First-principles data

Within MS2, α-cristobalite SiO2 in P41212 (remark: doubtful: it includes the strain energy of another functional's geometry) is found to have a structural energy difference relative to the P3221 form of 1.30 meV/atom.
cinnabar HgTe in P3121, no. 152 was studied in PET-MAD-S 1.6 (machine-learned potential), where its structural energy difference relative to the P3221 form equals 1.25 meV/atom.
Within GGA-PBE, rutile GeO2 is found to have a structural energy difference relative to the P3221 form of -36.52 meV/atom.